DFT results

1. a-HfO2 (6.7 OH/nm²), reaction O-H* + HfCpCl3 → O-HfCl3* + CpH (HfCpCl3 = trichloro(cyclopentadienyl)hafnium) at a full inhibitor layer of butanethiol (bound by BuSH + OH* → C4H9S* + H2O; 3.3 per nm²), 1.19 nm² cell: rev-vdW-DF2//r2SCAN+rVV10 (remark: not checked against measurements; a surface atom is drawn up, over an unknown barrier; one patch of a glass that a learned potential made) final-state energy with products adsorbed, relative to reactants at infinite separation 0.39 eV
2. model native oxide of Mo: a-MoO3, 4.1 OH nm⁻², reaction O-H* + Hf(NMe2)4 → O-Hf(NMe2)3* + HNMe2 (Hf(NMe2)4 = tetrakis(dimethylamido)hafnium) at a full inhibitor layer of pyridine (bound by pyridine → C5H4N* + H*; 2.0 per nm²), 1.46 nm² cell: HSE06-D3(BJ)//r2SCAN+rVV10 (remark: not checked against measurements; a structure isn't fully relaxed; its electronic state is in doubt; one patch of a glass that a learned potential made) final-state energy with products adsorbed, relative to reactants at infinite separation -1.72 eV
3. bare W(110), reaction [C5H14NSi]* + Y(MeCp)3 → MeCp* + [C5H14NSi]Y(MeCp)2* (Y(MeCp)3 = tris(methylcyclopentadienyl)yttrium) at a full inhibitor layer of (dimethylamino)trimethylsilane (bound by SiMe3(NMe2) → SiC5H14N* + ½ H2; 2.0 per nm²), 1.48 nm² cell: r2SCAN+rVV10 (remark: not checked against measurements) final-state energy with products adsorbed, relative to reactants at infinite separation 0.41 eV
4. clean (110) facet of Mo, reaction MoCl5 → MoCl4* + Cl* at a full inhibitor layer of pinacolborane (bound by HBpin → BC6H12O2* + ½ H2; 2.6 per nm²), 1.54 nm² cell: r2SCAN+rVV10 (remark: not checked against measurements; other bonds change too) final-state energy with products adsorbed, relative to reactants at infinite separation -4.45 eV
5. disordered RuO2/Ru(0001) with 3.8 OH nm⁻², a stand-in for ruthenium's native oxide, reaction Hf(NMe2)4 → C8H23HfN4* + H* (by C-H scission; Hf(NMe2)4 = tetrakis(dimethylamido)hafnium) at a full inhibitor layer of butanethiol (bound by BuSH + OH* → C4H9S* + H2O; 3.8 per nm²), 1.57 nm² cell: optB88-vdW//r2SCAN+rVV10 (remark: not checked against measurements; its electronic state is in doubt; one patch of a glass that a learned potential made) final-state energy with products adsorbed, relative to reactants at infinite separation -0.07 eV
6. wurtzite-type CoO(0001) surface with a bridging OH coverage of 5.7 nm⁻² (model of the native oxide of Co), reaction O-H* + Si(nPr)(OMe)3 → O-Si(nPr)(OMe)2* + MeOH (Si(nPr)(OMe)3 = trimethoxy(propyl)silane), 1.40 nm² cell: rev-vdW-DF2//r2SCAN+rVV10 (remark: not checked against measurements; this method nearly closes the oxide's gap) final-state energy with products adsorbed, relative to reactants at infinite separation -1.20 eV, ΔE_rxn (separated reactants → separated products) -0.63 eV, energy of desorption of the volatile product 0.57 eV
7. clean (100)-oriented TiN surface, reaction [C6H6N]* + Ru(chd)(CO)3 → [C6H6N]Ru(chd)(CO)2* + CO (Ru(chd)(CO)3 = tricarbonyl(1,3-cyclohexadiene)ruthenium) at a full inhibitor layer of aniline (bound by aniline → C6H6N* + ½ H2; 4.5 per nm²), less one molecule per cell,, 1.78 nm² cell: rev-vdW-DF2//r2SCAN+rVV10 (remark: not checked against measurements) final-state energy with products adsorbed, relative to reactants at infinite separation 1.02 eV
8. GaN(0001) slab in which three of every four top gallium atoms carry OH and the fourth carries H2O, reaction Ru(tmm)(CO)3 → Ru(tmm)(CO)2* + CO (Ru(tmm)(CO)3 = tricarbonyl(trimethylenemethane)ruthenium), 1.05 nm² cell: r2SCAN+rVV10 (remark: not checked against measurements; the polar slab has an unscreened field; the slab has a lower form) final-state energy with products adsorbed, relative to reactants at infinite separation 0.80 eV, ΔE_rxn (separated reactants → separated products) 0.93 eV, energy of desorption of the volatile product 0.14 eV